Computed values

amorphous HfO2 with a surface OH density of 6.7 nm⁻², O atom (bonded to C, and to 2 Hf of the surface) of intact adsorbed MeCHO, coverage 0.84 per nm²; HSE06 ΔSCF on r²SCAN+rVV10 geometries (remark: not checked against measurements; one small patch, and a learned potential made the glass; a bond of the surface opens); core-level O 1s binding-energy shift (relative to O bonded to C in gaseous MeCHO) -2.53 eV
S in place of one Co atom 0.7 Å below the Si-terminated CoSi2(111) surface, S relaxes off the site; BEEF-vdW on rescaled rev-vdW-DF2 geometries (remark: the same calculation in rev-vdW-DF2 missed its lab check on pure metals; the thin clean slab is slightly more stable with its upper planes slid); substitutional formation energy (S from H2S(g) − H2(g), Co to ferromagnetic solid Co) 0.58 eV; segregation energy E_seg with respect to the same type of site at a depth of 3.8 Å (negative if this site is favoured) -1.61 eV
bare TiN(100) versus amorphous SiO2 with 4.1 OH per nm², initial uptake of MoO2Br2 after the inhibitor butanethiol (100 Pa; a layer with a one-molecule gap in each cell wherever it stays), precursor at 10 Pa; transition-state theory on rev-vdW-DF2//r²SCAN+rVV10 (no better than guessing on published processes) (remark: this method missed its lab check on sticking probabilities; first steps on ideal surfaces, not a film's selectivity; one patch of a glass that a learned potential made; the limits are for a further step that takes 1 s or no time; the slab has a lower form; this approach missed its lab check on selectivity; uptake on TiN(100) is rough); lower limit of log10 of the uptake rate on TiN(100) over that on SiO2 at 250 °C -4.9; lower limit of log10 of the uptake rate on TiN(100) over that on SiO2 at 400 °C -3.8; lower limit of log10 of the uptake rate on TiN(100) over that on SiO2 at 550 °C -3.6; upper bound on log10(r_TiN(100)/r_SiO2) at 250 °C -1.7; upper bound on log10(r_TiN(100)/r_SiO2) at 400 °C -1.3; upper bound on log10(r_TiN(100)/r_SiO2) at 550 °C -1.6
Al(C2H5)3(ads) → Al(C2H5)2(ads) + C2H5(ads) on θ-CuAl2(001) (Al termination, C2H5 precoverage 4.1 nm⁻²), 1.46 nm² cell; harmonic transition-state theory on RPBE//rev-vdW-DF2 (remark: the layer rearranges into a higher form than its reference, and a lower one may exist; getting through the layer probably has a higher barrier; may be too fast, as any rise to the separated fragments isn't counted); log10 of the unblocked reaction probability per gas-surface encounter at 300 °C (no blocking by the layer) -26.2
interstitial H near the a-HfO2/a-InGaZn4O7 interface, 5.8 Å into the amorphous InGaZn4O7 from interface 1, bonded to 1 O at charge +1, bonded to 1 In at charge -1; r2SCAN (remark: one site in one model; one charge is only metastable; the glass itself may hold the carrier; the same calculation in HSE06 missed its lab check); ε(+1/-1) − E_VBM, a-InGaZn4O7 2.24 eV
Zn(N(CH3)2)(C2H5) adsorbed on W(110); optB88-vdW//rev-vdW-DF2 (remark: the same calculation in rev-vdW-DF2 missed its lab check; some starts fell apart, so it may be short-lived); surface binding energy of the adsorbate, E_b (negative if bound) -2.83 eV; energy of formation from Zn(s), CH4(g), NH3(g) and H2(g) 1.59 eV
cyclo[CH2CH2CH2CH2CH2CH2CHCH] adsorbed on Ir(111); optB88-vdW//rev-vdW-DF2 (remark: the same calculation in rev-vdW-DF2 missed its lab check); surface binding energy of the adsorbate, E_b (negative if bound) -1.69 eV; E_f (vs. CH4(g), H2(g)) 5.14 eV
amorphous Ga2O3 (a-Ga2O3), O atom (bonded to 3 Ga at 1.89 to 1.95 Å), defect-free, quenched sample 2; r2SCAN (remark: such values missed their lab check; a learned potential made the glass); ¹⁷O quadrupolar coupling constant C_Q 5.62 MHz; EFG asymmetry parameter η 0.05
unsupported 6-cation-layer (001) slab cleaved from ferroelectric o-HfO2 (Pca21), polar axis c, 1×2 cell, with 2 × (OH⁻ added on the positive face and H⁺ added on the negative face), doped with 2 Al for Hf and 1 O vacancy per 52 Å² cell, dopants in the outermost cation layer at the polarization's positive face; r²SCAN+rVV10 (remark: not checked against measurements; includes a lasting rearrangement of the host; sensitive to the arrangement of H); Δ[E_vac(+P face) − E_vac(−P face)] on doping -0.96 eV
methyl-functionalized amorphous SiO2 (model of SiOCH) with 2.8 Si-CH3/nm² and 1.4 OH/nm², reaction O-[C4H12NSi]* + RuCp2 → O-Ru(C5H5)* + [C4H12NSi]C5H5 (RuCp2 = bis(cyclopentadienyl)ruthenium) at a full inhibitor layer of bis(dimethylamino)dimethylsilane (bound by SiMe2(NMe2)2 + H* → SiC4H12N* + C2H7N; 0.7 per nm²), 1.45 nm² cell, gas at 10 Pa; transition-state theory on optB88-vdW//r²SCAN+rVV10 (remark: not checked against measurements; a higher saddle may lie on the way; one patch of a glass that a learned potential made; the slab may have a lower form; with estimated vibrations); log10 of the site-normalized net reaction rate in s⁻¹ at 150 °C, with competing channels neglected -34.3; log10 of the site-normalized net reaction rate in s⁻¹ at 250 °C, with competing channels neglected -26.8; log10 of the site-normalized net reaction rate in s⁻¹ at 350 °C, with competing channels neglected -22.4
antipolar o-ZrO2 (Pbca) with Ce substituted at 6.25% of the cation sites, clamped to the polar phase's (111) plane at -2% biaxial strain, in its own lowest orientation, one quasi-random Zr30Ce2O64 cell; HSE06 on r²SCAN+rVV10 geometries (remark: not checked against measurements); calculated bandgap (counting any defect levels) 4.25 eV
gas-phase dissociation SeH(OMe)⁺ → SeH⁺ + OCH3; ωB97M-V//ωB97X-D3(BJ) (remark: not checked against measurements); dissociation energy at 0 K 3.16 eV
β-trisilicon tetranitride in P6_3/m, O substituting for N (ON), on the N site with 3 Si neighbours at a mean 1.73 Å, net spin 1 μB at charge 0 and 0 μB at charge -1; HSE06 + one-dimensional multiphonon theory (remark: one charge is never the lowest (negative U); such values missed their lab check badly, and real capture can be far faster); direct non-radiative multiphonon capture cross-section for electrons at 300 K, defect initially in charge state 0 3.6e-17 cm²; direct non-radiative multiphonon capture cross-section for electrons at 150 K, defect initially in charge state 0 3.4e-17 cm²; direct non-radiative multiphonon capture cross-section for electrons at 450 K, defect initially in charge state 0 4.4e-17 cm²; direct multiphonon electron capture coefficient at 300 K for the defect in charge state 0 5e-10 cm³/s; activation energy of the electron capture cross-section near 300 K, charge state 0 0.01 eV
gaseous TiFCl, name: chlorofluorotitanium; binary-encounter-Bethe (BEB) theory on Hartree-Fock orbitals with an ωB97M-V threshold (remark: not checked against measurements; Hartree-Fock's electronic state may differ from DFT's); electron-impact TICS at 10 eV 0.124 Å²; electron-impact TICS at 12 eV 0.259 Å²; electron-impact TICS at 15 eV 1.09 Å²; electron-impact TICS at 20 eV 2.73 Å²; electron-impact TICS at 30 eV 4.98 Å²; electron-impact TICS at 50 eV 6.85 Å²
α-molybdenum(IV) telluride, Si substituting for Mo (SiMo); DD-RSH-CAM; transition level ε(+/0) measured from the VBM 0.29 eV; transition level ε(+/0) measured down from the CBM 0.85 eV; transition level ε(0/-) measured from the VBM 0.59 eV; transition level ε(0/-) measured down from the CBM 0.55 eV
the reaction Ta(NH)I4* → TaI4* + NH* on N-terminated ε-TaN(10-11); RPBE//rev-vdW-DF2 (remark: this method puts whole depositions too far uphill); energy change of the surface reaction, each species adsorbed on its own -0.23 eV
amorphous Ga-Zn oxide (Ga:Zn = 5:1), O atom (bonded to 3 Ga; 2.45 Å from the defect) at an O vacancy holding two H (charge 0; as two H on metals; the missing O was bonded to 2 Ga and 2 Zn; nearest metals Zn at 1.8 Å, Ga at 2.0 Å, Ga at 2.1 Å, Zn at 2.3 Å and Ga at 3.3 Å); HSE06 on r²SCAN geometries (remark: such values missed their lab check; a learned potential made the glass; the sign means little, as η is near 1); ¹⁷O quadrupolar coupling constant C_Q 6.46 MHz
polar orthorhombic (Pca21) ZrO2 with Sr on 3.12% of the cation sites and compensating vacancies on 1.56% of the O sites, (111) film at -2% biaxial strain, one quasi-random Zr31SrO63 cell, uniform polarization reversal with the polar and spacer layers swapping roles; PBEsol (remark: the same calculation in r2SCAN+rVV10 missed its lab check; real films switch at far lower fields); intrinsic E_c from the steepest slope of the path (forward) 7.0 MV/cm; intrinsic coercive field for backward switching, from the steepest slope of the energy path 4.3 MV/cm
1L-MoS2 after S → O exchange of 11.5 S per nm², 1.40 nm² cell; r²SCAN+rVV10; valence band edge of the slab, referenced to the vacuum level -6.41 eV; lowest unoccupied state of the slab, referenced to the vacuum level -6.18 eV
neutral Mg atom interacting with a neutral Sr atom in vacuum, lowest electronic state found; scalar-relativistic r²SCAN; highest occupied molecular orbital energy at a separation of 0.2 Å -4.86 eV; highest occupied molecular orbital energy at a separation of 0.25 Å -4.94 eV; highest occupied molecular orbital energy at a separation of 0.3 Å -4.45 eV; highest occupied molecular orbital energy at a separation of 0.35 Å -3.96 eV; highest occupied molecular orbital energy at a separation of 0.4 Å -3.73 eV; highest occupied molecular orbital energy at a separation of 0.45 Å -3.43 eV
antipolar Pbca phase of HfO2 with Ca substituted on 3.12% of the cation sites and 1.56% of the O sites vacant for charge compensation, clamped to the polar phase's (001) plane at +2% biaxial strain, in its own lowest orientation, one quasi-random Hf31CaO63 cell; HSE06 on r²SCAN+rVV10 geometries (remark: not checked against measurements); shift of the highest occupied level from its position in the polar Pca2_1 film, using anion alignment -0.08 eV; conduction band minimum relative to that of the polar Pca21 film (aligned at the anions) 0.54 eV
originally bare (10-10) face of wurtzite-type ZnO after uptake of 8.9 HF molecules per square nanometer, 1.34 nm² cell; r²SCAN+rVV10 (remark: a rebuilt layer, which a real surface needn't reach; from a provisional projection); ICOHP(H-O), mean for added H bonded to 1 O -9.16 eV; ⟨ICOBI⟩(H–O), added H, CN_O = 1 0.73
an adatom of O on free-standing monolayer SnSe (puckered); r²SCAN+rVV10 + SOC (remark: the same atoms are lower as another defect; one charge is never the lowest in HSE06 (negative U); an unsure charge correction; such values missed their lab check); transition level ε(-/2-) measured from the VBM 0.53 eV; transition level ε(-/2-) measured down from the CBM 0.77 eV; charge-state transition energy E(-1/-2) on the absolute vacuum scale -4.11 eV
single Ir atom on unsupported monolayer hexagonal BN with one B vacancy at 4% equibiaxial tensile strain; RPBE on r²SCAN+rVV10 geometries (remark: not checked against measurements; leaving the opening costs more); through-plane migration barrier across the sheet from the landing site 1.30 eV
fluorinated monoclinic ZrO2(001), with 7.5 bridging F per nm², recoil ejection of O from the surface, kick along the outward normal to the O atom, which has 2 O-Zr bonds to the surface and lies 0.22 Å below the highest atom, 1.07 nm² cell at 0 K, one trajectory after a recoil of 10.43 eV; r²SCAN molecular dynamics; peak magnitude of the restoring force acting on the O recoil 6.38 eV/Å; O height change z − z_0 at the peak restoring force 0.80 Å; polar angle of the outgoing velocity as the O comes free 21 deg; in-plane kinetic energy of O on leaving the surface 0.12 eV; E_k(slab) when the O gets clear of the surface 0.28 eV; maximum slab-atom displacement d_max as the O clears the surface 0.23 Å
titanium incorporated at one Si lattice site 4.2 Å beneath the TaSi2(10-12) surface (Si-terminated); RPBE on rescaled rev-vdW-DF2 geometries (remark: the same calculation in rev-vdW-DF2 missed its lab check on pure metals); formation energy of substitutional Ti on the Si site (referenced to the elemental solids) 0.95 eV
gaseous Mo(CH2CHCH2)Cp(CO)2; ωB97M-V//PBE0-D3(BJ); multiplicity of the electronic ground state 1
reaction CN* → C* + N* on Si-terminated TiSi(210) (axes b < c < a); harmonic transition-state theory on RPBE//rev-vdW-DF2 (remark: the surface itself rearranges); 300 °C reverse rate constant per site at unit coverages, log10(k/s⁻¹) -0.4
amorphous InZnO_x (In/Zn = 1/3), O atom (of a hydroxyl; neighbours Zn at 2.00 Å (which has 4 O), Zn at 2.17 Å (4 O), In at 2.33 Å (4 O); H at 0.977 Å; 0.98 Å from the defect) at interstitial H (charge -1; as a hydroxyl; nearest metals Zn at 2.4 Å, Zn at 2.5 Å, Zn at 2.6 Å, Zn at 2.6 Å and Zn at 2.7 Å); LAK ΔSCF on r²SCAN geometries (remark: a learned potential made the glass; it may ionize in a larger cell; metals trap two of the electrons, and in HSE06 such forms are almost never as stable as charge +1; without the cell's charged background, about 0.2 eV higher per unit of positive charge); XPS chemical shift ΔE_b of the O 1s level relative to its mean in the defect-free film 0.95 eV
diamond cubic Si in Fd-3m, N on Si's site next to interstitial O, in its lowest form at each charge; HSE06; relaxation volume in charge state 0 -7.1 Å3; (dE_f/dε_∥)_min over orientations, (001) biaxial strain, tension positive, q = 0 45 meV/%; largest (most positive or least negative) strain derivative of the formation energy among defect orientations, (001) biaxial tension, q = 0 67 meV/%; strain derivative of the defect formation energy for uniaxial stress along [110] (tensile strain positive), charge state 0, minimum over defect orientations -94 meV/%; rate of change of the formation energy with uniaxial-stress tensile strain along [110], q = 0, highest value over orientations 137 meV/%
amorphous InGaZnO4 (a-InGaZnO4), O atom (bonded to 2 In and 1 Ga; 3.72 Å from the defect) at an O vacancy holding one H (charge +1; as H on metal; the missing O was bonded to 2 In, 1 Ga and 1 Zn; nearest metals In at 2.0 Å, Zn at 2.1 Å, Ga at 2.2 Å, In at 2.8 Å and Zn at 3.2 Å); r2SCAN (remark: such values missed their lab check; a learned potential made the glass); ¹⁷O quadrupolar coupling constant C_Q 5.45 MHz; EFG asymmetry parameter η 0.35
polar orthorhombic (Pca21) Hf0.5Zr0.5O2 with Ba on 6.25% of the cation sites and compensating vacancies on 3.12% of the O sites, (111) film at +2% biaxial strain, one quasi-random Hf15Zr15Ba2O62 cell; r²SCAN+rVV10 (remark: the polar phase is strongly distorted); mean atomic charge of Ba from Bader analysis 1.54 e; mean atomic charge of Hf from Bader analysis 2.72 e; mean atomic charge of Zr from Bader analysis 2.68 e; mean atomic charge of O from Bader analysis -1.36 e